{"compound": "K6Si2O7", "space_group": "P2_1/c", "system": "neutral K vacancy defect (Vac_K) (site 1 of 3), 30-atom simulation cell, with respect to the elemental phases", "method": "DFT-PBEsol", "ΔEf [eV]": 3.55}
{"compound": "ScVSi2S2", "space_group": "P4mm", "system": "neutral vanadium vacancy defect (Va_V), 24-atom simulation cell, with respect to the elemental phases", "method": "MACE-MPA-0 (machine-learned potential)", "ΔEf [eV]": 1.29}